{"formula": "corundum (Al2O3)", "case": "complex of a missing O atom and a C-for-O substitution, net magnetization 0 μB (q = +2), 1 μB (q = +1), metastable geometry for q = +1", "xc": "r2SCAN meta-GGA", "remark": "it has rearranged away from the named sites; a lower electronic state was found; such values missed their lab check", "structural relaxation energy of the q = +2 state from the atomic positions of the q = +1 state [eV]": 1.92, "electron–phonon coupling strength (Huang–Rhys factor) in charge state +2, from the geometry of charge state +1": 35, "effective mode energy in charge state +2, one-dimensional +2/+1 configuration coordinate [meV]": 49, "structural relaxation energy of the q = +1 state from the atomic positions of the q = +2 state [eV]": 3.11, "electron–phonon coupling strength (Huang–Rhys factor) in charge state +1, from the geometry of charge state +2": 59, "effective mode energy in charge state +1, one-dimensional +2/+1 configuration coordinate [meV]": 49}
{"formula": "monoclinic HfO2", "sg": "P2_1/c", "case": "complex of a missing O atom and a Si-for-Hf substitution, at the O site with 3 Hf neighbors (average distance 2.08 Å), spin moment 1 μB in the +1 charge state and 0 μB in the 0 charge state, with the 0 charge state in a metastable structure", "xc": "HISS", "remark": "one charge is never the lowest (negative U); such values missed their lab check", "structural relaxation energy of the q = +1 state from the atomic positions of the q = 0 state [eV]": 1.32, "electron–phonon coupling strength (Huang–Rhys factor) in charge state +1, from the geometry of charge state 0": 44, "effective mode energy in charge state +1, one-dimensional +1/0 configuration coordinate [meV]": 25, "structural relaxation energy of the q = 0 state from the atomic positions of the q = +1 state [eV]": 1.16, "electron–phonon coupling strength (Huang–Rhys factor) in charge state 0, from the geometry of charge state +1": 40, "effective mode energy in charge state 0, one-dimensional +1/0 configuration coordinate [meV]": 24}
{"formula": "ZB GaAs", "case": "complex of a missing Ga atom and As on the Ga site, overall spin moment 1 μB when the defect charge is 0, 0 μB when it is -1", "xc": "HSE06 hybrid DFT", "remark": "from an extrapolated curve; such values missed their lab check", "structural relaxation energy of the q = 0 state from the atomic positions of the q = -1 state [eV]": 0.13, "electron–phonon coupling strength (Huang–Rhys factor) in charge state 0, from the geometry of charge state -1": 11}
{"formula": "monoclinic Ga2O3", "case": "S-for-O substitution, at the O site with 3 Ga neighbors (average distance 1.91 Å), spin moment 0 μB in the +4 charge state and 1 μB in the +3 charge state, with the +4 charge state in a metastable structure", "xc": "HSE06 hybrid DFT", "remark": "it has rearranged away from the named sites; the same atoms are lower as another defect; a lower electronic state was found; one charge is never the lowest (negative U); such values missed their lab check", "structural relaxation energy of the q = +4 state from the atomic positions of the q = +3 state [eV]": 3.09}
{"formula": "wurtzite GaN", "sg": "P6_3mc", "case": "complex of a Mg-for-Ga substitution and a Li-for-Ga substitution, overall spin moment 2 μB when the defect charge is -1, 1 μB when it is -2", "xc": "DD-r2SCAN", "remark": "the pair isn't bound at some charges; from an extrapolated curve; such values missed their lab check", "structural relaxation energy of the q = -1 state from the atomic positions of the q = -2 state [eV]": 0.64, "electron–phonon coupling strength (Huang–Rhys factor) in charge state -1, from the geometry of charge state -2": 16}
{"formula": "monoclinic ZrO2", "sg": "P21/c", "case": "interstitial N, net spin 1 μB at charge +4 and 0 μB at charge +3, in a metastable form at charge +3", "xc": "r2SCAN meta-GGA", "remark": "one charge is never the lowest (negative U); from an extrapolated curve; such values missed their lab check", "structural relaxation energy of the q = +4 state from the atomic positions of the q = +3 state [eV]": 1.47, "electron–phonon coupling strength (Huang–Rhys factor) in charge state +4, from the geometry of charge state +3": 28}
{"formula": "diamond cubic Si", "sg": "Fd-3m", "case": "Ge on Si's site next to interstitial Si, net spin 1 μB at charge +1 and 0 μB at charge 0, in a metastable form at charge +1", "xc": "r2SCAN meta-GGA", "remark": "it has rearranged away from the named sites; one charge is never the lowest (negative U); such values missed their lab check", "structural relaxation energy of the q = +1 state from the atomic positions of the q = 0 state [eV]": 0.25, "structural relaxation energy of the q = 0 state from the atomic positions of the q = +1 state [eV]": 0.31}